Calculated properties

Within r²SCAN+rVV10, Ruddlesden-Popper Ba<sub>2</sub>O<sub>4</sub>Zr is found to have an E<sub>form</sub> of -3.45 eV per atom.
Within a learned potential, Reuss's bound at 300 K, on a structure that the potential relaxed and DFT didn't, AsBi<sub>2</sub>Lu<sub>3</sub>Pd<sub>3</sub> [P-62m] is found to have a bulk modulus in the Reuss approximation at 300 K computed with a machine-learned force field of 93.6 GPa.
Within r2SCAN, AuH<sub>2</sub>Rb [R-3m] is found to have an E<sub>form</sub> of -0.27 eV per atom.
Hf2N2Se [P63/mmc] was studied in r²SCAN with spin-orbit coupling, where its valence-band-edge spin splitting calculated with r²SCAN equals 0.000 meV, its valence-band-edge Rashba constant calculated with r²SCAN equals 0.00 eV Å, its spin splitting at the bottom of the conduction band with the r2SCAN meta-GGA equals 0.000 meV, its Rashba parameter at the conduction band minimum (r2SCAN) equals 0.00 eV Å and its r2SCAN VBM valley splitting equals 0.000 meV.
Within r2SCAN, Po<sub>2</sub>Sn [P-3m1] is found to have an E<sub>form</sub> of -0.04 eV per atom.
Within r²SCAN+D4, Cl<sub>4</sub>ILi [C2/c] is found to have a mass per unit volume of 3.01 g/cm3 and a signed distance to the hull of all other phases (positive above) of 7 meV atom⁻¹.
AlSc<sub>2</sub>Tc<sub>3</sub> [P6<sub>3</sub>/mmc] was studied in r2SCAN, where its volume equals 16.8 Å³ per atom.
Within r²SCAN+rVV10 with independent particles and HSE06's gap, at 589 nm, cubic perovskite CsF<sub>3</sub>Sn is found to have an optical birefringence at λ = 589 nm (provided ħω is below the direct bandgap) of 0.000 and a real part of the refractive index at 589 nm (provided the direct gap exceeds the photon energy) of 2.09.